Calculated properties

When Sn migration along the Σ5 (210)[001] symmetric tilt grain boundary in fcc Ir is calculated with PBEsol (remark: the same calculation in r2SCAN missed its lab check), the activation enthalpy of diffusion in the [001] direction, including any defect formation enthalpy is 2.98 eV, the activation enthalpy of diffusion in the [1-20] direction, including any defect formation enthalpy is 3.41 eV, the change in diffusion activation energy from bulk to boundary (direction of lowest activation energy) is -1.23 eV and the activation energy in the easiest direction minus the bulk value, plus the segregation energy is -2.34 eV.
We ran PBEsol on Ag impurity diffusion in bulk bcc-Mo (remark: the same calculation in r2SCAN missed its lab check) and found that its overall diffusion activation energy (migration plus any defect formation) is 3.79 eV.